Computed values

crystal	symmetry	system	functional	remark	result	measured
hexagonal dinickel silicide	-	-	r²SCAN	-	theoretical band gap Eg 0.00 eV	Ni2Si (Pnma): band gap = 0 eV (metallic, no gap)
monoclinic SnReTe4	C2/m, #12	-	r2SCAN+rVV10	-	net spin moment 0.25 μB/atom	-
rhombohedral VRu5ZrN7	R3m, #160	-	r²SCAN	-	E_form 0.00 eV atom⁻¹	-
tetragonal TiCu2Al	P4/mmm, #123	-	r²SCAN	-	net spin moment 0.24 μB/atom	-
Cs2KTbCl6	Fm-3m	-	r²SCAN	-	mean atomic volume 35.2 Å³ per atom	-
tetragonal In3Ga2P5	I-4m2, #119	-	PBEsol	-	me* 0.07 mₑ	-
monoclinic Cu4Ni2SiGeO10	Cm, #8	+2.25% uniaxial strain along [001]	PBEsol	doubtful	elastic strain energy 3.145 meV/atom; uniaxial normal stress (compression negative) 3.836 GPa	-
rhombohedral CdLa2MnO6	R3, #146	R3 order with 43% unlike pairs	r2SCAN+rVV10	doubtful: it includes the strain energy of another functional's geometry	relative energy vs. R-3 ordering 87.12 meV/atom	-
orthorhombic Rb2PbS2	Ibam, #72	-	PET-OMAD-S (machine-learned potential)	without LO-TO splitting	highest phonon wavenumber at q = 0 (without LO–TO splitting) 243 cm^-1	-
rhombohedral Rb2Au6SnGe	R3m, #160	-	PBEsol	doubtful: two programs disagree under PBEsol	index of refraction at 193 nm 1.006	-
BaSbAsO6	P312	-	r²SCAN	-	me* 0.45 mₑ	-
AgAlSiTe2Se2	C2	C2 order with 100% unlike pairs	r2SCANh	-	theoretical band gap Eg 2.60 eV	-
tetragonal Hg3WN4	I-42m, #121	+1% uniaxial strain along [001]	HSE06	-	theoretical band gap Eg 0.76 eV	-
triclinic Co4FePtNi12	P-1, #2	+1% uniaxial strain along [100]	PBEsol	-	net spin moment 0.97 μB/atom	-
In2Zn2O5	P-3m1	-	TM	-	theoretical min. direct gap 1.220 eV	-
orthorhombic Nb3Ru5Ir4	Pmmm, #47	-	HSE06	-	density of states N(E) averaged over approximately EF ± 0.4 eV 0.657 states/eV per atom	-
tetragonal VMo8	I4/mmm, #139	-	vdW-DF2	-	mean atomic volume 16.5 Å³ per atom	-
monoclinic Ni6Ag2SnPb11	Pm, #6	-	MACE-MPA-0 (machine-learned potential)	-	E_form 0.08 eV atom⁻¹	-
trigonal Zn2NiO3	P-3m1, #164	-	PBEsol	-	me* 0.24 mₑ	-
hexagonal W3GaC2	P63/mmc, #194	-	r²SCAN	-	lattice parameter a 3.065 angstrom; lattice parameter c 18.28 angstrom; volumetric mass density 14.41 g/cm^3; average distance from each atom to its closest neighbor 2.232 angstrom; min. C–1NN distance 2.108 angstrom; longest C–neighbour distance in the first coordination sphere 2.191 angstrom	-
tetragonal Sc5Ag4Li	P4/mmm, #123	-	HSEsol	-	density of states N(E) averaged over approximately EF ± 0.2 eV 0.645 states/eV per atom	-
trigonal NbMoSe4	P-3m1, #164	-3% uniaxial strain along [11-20], other dimensions held	r2SCAN+D3(BJ)	-	average distance from each atom to its closest neighbor 2.544 angstrom; min. Mo–1NN distance 2.523 angstrom; longest Mo–neighbour distance in the first coordination sphere 2.545 angstrom	-
rhombohedral CaYSe2	R-3m, #166	+4.5% biaxial strain in the (0001) plane	r²SCAN	-	density of states N(E) averaged over approximately EF ± 0.2 eV 0.436 states/eV per atom; mean magnitude of the group velocity on the Fermi surface 5.533 10⁵ m/s; elastic strain energy 32.50 meV/atom; average of the two in-plane principal stresses (tension taken as positive) 4.465 GPa	-
3R-molybdenum(IV) selenide	R3m, #160	-	PET-OMat-S+D3(BJ) (machine-learned potential)	-	mean atomic volume 19.7 Å³ per atom	-